First-principles data

We ran HSE06 on CdIn$_2$GeAs$_4$ (I-42m) and found that its atomic volume is 26.8 Å^3/atom.